First-principles data

DFT-r2SCAN run on AgCaAs [P-62m, hexagonal], (11-20) slab, Ag termination above 2 Ag and, on the other side, 2 Ca termination above Ca finished: average surface energy = 1.04 J/m², half the trace of the mean surface stress tensor (tensile positive) = 0.3 N/m
DFT-r2SCAN run on AlAgSeS [Cc, monoclinic], (11-1) slab, S termination above Al and, on the other side, Ag termination above S finished: average surface energy = 0.49 J/m², E − E_VBM of occupied surface states = 0.17 eV, half the trace of the mean surface stress tensor (tensile positive) = -0.3 N/m
r2SCAN+rVV10 run on In6Se7 [P21/m, monoclinic], (001) slab, Se termination above In and Se and, on the other side, InSe termination above In finished: average surface energy = 0.34 J/m², half the trace of the mean surface stress tensor (tensile positive) = 0.5 N/m
DFT-r2SCAN run on Mn4ZnO8 [R-3m, rhombohedral], (0001) slab, 4 O termination above 4 Mn and, on the other side, Zn termination above 4 O finished: average surface energy = 0.69 J/m², half the trace of the mean surface stress tensor (tensile positive) = 0.9 N/m
DFT-r2SCAN run on Zn3Hf3N [Fd-3m, cubic], (110) slab, Zn termination above Zn (out of ZnN), 2 Hf and Hf2Zn3N and, on the other side, Zn termination above N (out of ZnN), 2 Hf and Hf2Zn3N finished: average surface energy = 2.10 J/m², half the trace of the mean surface stress tensor (tensile positive) = 0.6 N/m
DFT-r2SCAN run on Y3Rh3Ga8 [Immm], (011) surface, ending in half a plane of Ga over Rh and, on the other side, ending in half a plane of Ga over Ga and Y finished: average surface energy = 1.41 J/m², half the trace of the mean surface stress tensor (tensile positive) = 0.8 N/m
DFT-r2SCAN run on pyrite-type platinum diantimonide, (110) slab, Sb termination above PtSb and, on the other side, PtSb termination above Sb finished: average surface energy = 1.18 J/m², half the trace of the mean surface stress tensor (tensile positive) = 0.1 N/m
DFT-r2SCAN run on Ga3ZnCa4 [Pmm2, orthorhombic], (100) slab, Ca2ZnGa termination above Ca2Ga2 and, on the other side, Ca2Ga2 termination above Ca2ZnGa finished: average surface energy = 0.78 J/m², half the trace of the mean surface stress tensor (tensile positive) = -0.1 N/m
DFT-r2SCAN run on Mg6SiO8 [Fm-3m], (100) surface, ending in O over Mg4O2 and, on the other side, ending in Mg2SiO4 over O finished: average surface energy = 1.04 J/m², E − E_VBM of occupied surface states = 0.41 eV, surface LUMO depth below the bulk conduction band minimum = 1.15 eV, half the trace of the mean surface stress tensor (tensile positive) = 2.7 N/m
DFT-r2SCAN run on GdCoC [P42/mmc], (101) surface, ending in Co over Gd and, on the other side, ending in Gd over CoC2 finished: average surface energy = 1.77 J/m², half the trace of the mean surface stress tensor (tensile positive) = 1.3 N/m
DFT-r2SCAN run on YAuAl3 [I4mm], (112) surface, ending in Au over YAl2 and, on the other side, ending in Al over YAl2 finished: average surface energy = 1.22 J/m², half the trace of the mean surface stress tensor (tensile positive) = 1.5 N/m
r2SCAN+rVV10 run on Cd4TeSe2S [I-42m, tetragonal], (001) slab, a half-occupied layer of Cd termination above 2 Se and, on the other side, a half-occupied layer of Cd termination above TeS finished: average surface energy = 0.56 J/m², half the trace of the mean surface stress tensor (tensile positive) = 0.1 N/m
DFT-r2SCAN run on pyrochlore V2Lu2O7 [Fd-3m, cubic], (331) slab, O termination above O, 2 Lu (out of Lu3VO4) and O and, on the other side, LuVO4 (out of Lu3VO4) termination above 2 O finished: average surface energy = 1.11 J/m², half the trace of the mean surface stress tensor (tensile positive) = 1.6 N/m
DFT-r2SCAN run on Sc11Si10 [I4/mmm, tetragonal], (101) slab, Sc termination above 2 Si and, on the other side, 2 Sc termination above 2 Si finished: average surface energy = 1.43 J/m², half the trace of the mean surface stress tensor (tensile positive) = 1.7 N/m
DFT-r2SCAN run on spinel magnesium scandium sulfide, (100) slab, a half-occupied layer of Mg termination above 2 S finished: average surface energy = 0.59 J/m², half the trace of the mean surface stress tensor (tensile positive) = 1.6 N/m
r2SCAN+rVV10 run on MnZn4Te5 [Cm, monoclinic], (11-4) slab, MnZn4Te5 termination above MnZn4Te5 finished: average surface energy = 0.46 J/m², half the trace of the mean surface stress tensor (tensile positive) = 0.3 N/m
DFT-r2SCAN run on Pd2NpSi2 [I4/mmm, tetragonal], (101) slab, Pd termination above Si and, on the other side, Np termination above Pd finished: average surface energy = 1.61 J/m², half the trace of the mean surface stress tensor (tensile positive) = 0.9 N/m
DFT-r2SCAN run on CsCl-type AlIr, (111) slab, Ir termination above Al and, on the other side, Al termination above Ir finished: average surface energy = 2.52 J/m², half the trace of the mean surface stress tensor (tensile positive) = 3.0 N/m
r2SCAN+rVV10 run on HgZn2Te3 [Cc], (110) surface, ending in Te over Zn and Te and, on the other side, ending in Hg over Te and Hg finished: average surface energy = 0.53 J/m², half the trace of the mean surface stress tensor (tensile positive) = 0.1 N/m
r2SCAN+rVV10 run on chalcopyrite zinc tin arsenide, (101) slab, a half-occupied layer of Zn termination above As finished: average surface energy = 0.93 J/m², half the trace of the mean surface stress tensor (tensile positive) = 1.2 N/m
DFT-r2SCAN run on Co2Gd3Ge4 [C2/m, monoclinic], (001) slab, a half-occupied layer of Ge termination above Gd finished: average surface energy = 1.20 J/m², half the trace of the mean surface stress tensor (tensile positive) = 1.4 N/m
DFT-r2SCAN run on Y3NiPt2Zn3 [P-62m], (11-21) surface, ending in 2 Pt over 2 Y and, on the other side, ending in Zn over Ni finished: average surface energy = 1.24 J/m², half the trace of the mean surface stress tensor (tensile positive) = 0.9 N/m
DFT-r2SCAN run on Pd5LaSi2 [Immm, orthorhombic], (011) slab, La termination above Pd and, on the other side, Pd termination above Si finished: average surface energy = 1.66 J/m², half the trace of the mean surface stress tensor (tensile positive) = 1.4 N/m
r2SCAN+rVV10 run on InAgTeSe [R3m, rhombohedral], (10-11) slab, a half-occupied layer of Te termination above Ag and, on the other side, a half-occupied layer of Te termination above In finished: average surface energy = 0.44 J/m², half the trace of the mean surface stress tensor (tensile positive) = 0.9 N/m
DFT-r2SCAN run on Ni4Ge3Si [Pm, monoclinic], (100) slab, a half-occupied layer of Ge termination above Ni and, on the other side, a half-occupied layer of Ge termination above Ge and 2 Ni finished: average surface energy = 1.82 J/m², half the trace of the mean surface stress tensor (tensile positive) = 2.6 N/m
DFT-r2SCAN run on Sn7GeO16 [Immm, orthorhombic], (110) slab, 4 O termination above Sn3Ge and, on the other side, 4 O termination above 4 Sn finished: average surface energy = 1.38 J/m², half the trace of the mean surface stress tensor (tensile positive) = 2.0 N/m
DFT-r2SCAN run on η-MgZn2 [P63/mmc], (0001) surface, ending in half a plane of Mg over Zn and, on the other side, ending in half a plane of Mg over 3 Zn finished: average surface energy = 1.06 J/m², half the trace of the mean surface stress tensor (tensile positive) = 1.5 N/m
r2SCAN+rVV10 run on Ca8Sb5Te [I-4, tetragonal], (301) slab, Ca termination above Sb and, on the other side, CaSbTe termination above 2 Ca finished: average surface energy = 0.81 J/m², half the trace of the mean surface stress tensor (tensile positive) = 0.4 N/m
DFT-r2SCAN run on BaGd2PdO5 [P4/mbm], (001) surface, ending in half a plane of O over Gd2O and, on the other side, ending in half a plane of O over BaPd finished: average surface energy = 1.56 J/m², E − E_VBM of occupied surface states = 0.30 eV, surface LUMO depth below the bulk conduction band minimum = 1.30 eV, half the trace of the mean surface stress tensor (tensile positive) = -0.6 N/m
DFT-r2SCAN run on 211 MAX phase AlTa2C, (10-11) slab, C termination above Al and, on the other side, Al termination above Ta finished: average surface energy = 2.60 J/m², half the trace of the mean surface stress tensor (tensile positive) = 1.6 N/m
DFT-r2SCAN run on Ga2Rh2ScLa [P-3m1, trigonal], (10-10) slab, a half-occupied layer of LaSc termination above RhGa finished: average surface energy = 1.60 J/m², half the trace of the mean surface stress tensor (tensile positive) = 0.9 N/m
DFT-r2SCAN run on spinel Cr2ZnSe4, (100) slab, a half-occupied layer of Zn termination above 2 Se finished: average surface energy = 0.68 J/m², E − E_VBM of occupied surface states = 0.61 eV, half the trace of the mean surface stress tensor (tensile positive) = 0.0 N/m